First-principles data

Formula	System	Functional	Remark	Built-in potential at zero displacement field (top minus bottom electron barrier) [V]
Pca2_1 Hf0.5Zr0.5O2(111) ferroelectric capacitor with Pt(111) electrodes under short-circuit boundary conditions	6 cation planes thick, ordered alloy, fcc Pt strained to fit the film, abrupt single-domain model, polarization counted from cubic fluorite, with 1/2 O added and 1/2 H added for each outermost cation at its top interface	r²SCAN+rVV10	not checked against measurements; an electrode reconstructed; such voltages were far off in lab checks, mostly with the wrong sign	0.44